DFT results

Crystal & Space group & Case & Theory & Remark & Result \\
\hline
Ta$_{2}$V$_{2}$N$_{3}$ & Fmmm, no. 69 & - & BEEF-vdW & doubtful: it includes the strain energy of another functional's geometry & energy of mixing from V4N3 and Ta4N3 in the I4/mmm structure 17.92 meV/atom \\
CoPtNi$_{2}$ & P4mm, no. 99 & - & HSEsol & - & theoretical band gap 0.00 eV \\
Sn$_{3}$GeSi$_{2}$ & Cm, no. 8 & - & PET-OMat-S (machine-learned potential) & without LO-TO splitting & top optical phonon 357 cm⁻¹ \\
SiO$_{2}$ & P2$_{1}$2$_{1}$2$_{1}$, no. 19 & Te$_{Si}$ defect (site 1 of 2), substitution level 1/8 & r2SCAN & - & lattice constant a 7.351 Å; lattice constant b 6.621 Å; lattice constant c 7.303 Å; mean distance from the doped site to its 4 nearest neighbours 1.946 Å; change in volume per atom 3.035 % \\
ZrRh$_{5}$Al$_{4}$ & P4/mmm, no. 123 & - & r²SCAN+SOC & - & energy of formation -1.09 eV per atom \\
SrAg$_{2}$Te$_{2}$ & I4/mmm, no. 139 & (100) facet, film thickness 8.4 Å & LDA & - & surface energy 0.79 J/m² \\
FeCo$_{2}$B & Pnma, no. 62 & - & PBEsol & - & density of states within about 0.4 eV of the Fermi level 0.939 states/eV per atom; spin polarisation near the Fermi level -49.94 %; largest spin moment on one atom 2.243 μB \\
YNbN$_{2}$ & P6$_{3}$/mmc, no. 194 & (11$\bar{2}$0) facet, film thickness 7.9 Å & HSE06 & doubtful: it includes the strain energy of another functional's geometry & surface energy 2.47 J/m² \\
Ga$_{4}$B$_{3}$P$_{7}$ & Cm, no. 8 & V$_{P}^{0}$ defect (site 5 of 7), supercell size: 42 atoms & PBEsol & doubtful: the moment doesn't fit the electron count, so bands are partly filled on this k-mesh & net spin moment of the cell 0.717 μB; largest spin moment on one atom 0.224 μB \\
HfTiSi$_{2}$O$_{8}$ & Immm, no. 71 & (010) facet, film thickness 9.4 Å & HISS & doubtful: it includes the strain energy of another functional's geometry & surface energy 1.16 J/m² \\
TiAu9 & C2/m & - & EAM (force field) & - & shear modulus (Hill average) 26.30 GPa; Young's modulus (Hill average) 74.73 GPa; Poisson's ratio (Hill average) 0.421; longitudinal speed of sound in a polycrystal 3.306 km/s; transverse speed of sound in a polycrystal 1.223 km/s; elastic Debye temperature 160.2 K \\
Ag$_{2}$In$_{6}$Sn & Cm, no. 8 & - & r²SCAN+SOC & - & density of states within about 0.4 eV of the Fermi level 0.395 states/eV per atom \\
Nb5Fe & P4/mmm & Os substituting for Fe, 1 in 4 & HSE06 & - & density of states within about 0.4 eV of the Fermi level 0.791 states/eV per atom; spin polarisation near the Fermi level 7.44 %; net spin moment of the cell 1.402 μB; largest spin moment on one atom 2.684 μB \\
wurtzite-derived MgGeN$_{2}$ & - & - & PET-OMAD-S (machine-learned potential) & - & energy of formation -0.71 eV per atom \\
YScCu & I4mm, no. 107 & (110) facet, film thickness 14.1 Å & SOGGA & - & density of states within about 0.2 eV of the Fermi level 1.325 states/eV per atom \\
Zn3SSeTe & Imm2 & (100) surface, 8.1 Å film & HSEsol & - & ionization potential 5.88 eV \\
NbW4CrN6 & P-6m2 & - & HSE06 & not the ground state & density of states within about 0.4 eV of the Fermi level 0.347 states/eV per atom; spin polarisation near the Fermi level 2.44 %; largest spin moment on one atom 3.361 μB \\
delafossite ScCuO$_{2}$ & R$\bar{3}$m, no. 166 & (11$\bar{2}$0) facet, film thickness 4.8 Å & HISS & - & ionization potential 5.26 eV \\
Hf2PtAu & - & (001) film, about 13 Å thick (on the ordered crystal's own axes), with Sc for the outermost Hf & HSE06 & - & theoretical band gap 0.00 eV \\
FrAgS & Cmcm, no. 63 & - & PBEsol & - & volume 34.3 Å³ per atom \\
Mn$_{3}$WO$_{6}$ & R3, no. 146 & Fe$_{Mn}$ defect (site 2 of 3), substitution level 1/12 & r2SCAN & - & net spin moment of the cell 19 μB; largest spin moment on one atom 4.260 μB \\
ordered Pb3CdTe0.5S0.5Se3 & I4mm, no. 107 & - & PBEsol & doubtful: the cell and its end members may not have kept one structure & energy of mixing from Pb3CdSSe3 and Pb3CdTeSe3 in the P4mm structure 4.868 meV/atom \\
Mg$_{9}$In$_{2}$Al & P4/mmm, no. 123 & Ga$_{Mg}$ defect (site 1 of 4), substitution level 1/36 & r2SCAN & - & density of states within about 0.4 eV of the Fermi level 0.379 states/eV per atom \\
MgTi5Ni6 & Immm & - & PBEsol & - & energy of formation -0.36 eV per atom \\